First-principles data

Q: What does rev-vdW-DF2 give for the band of the Si-H stretch of SiH2 bonded to C and Cl (2 modes per cell) at the reacting site after the step SiH2Cl2(g) → SiH2Cl* + Cl* (at the two atoms of one dimer (bare Si and bare C)) on otherwise H-covered Si(001)-2×1 (2.4 nm² cell) (remark: not checked against measurements; the product may have lower forms)?
A: The infrared band strength per cell for out-of-plane polarisation is 5.2 km/mol.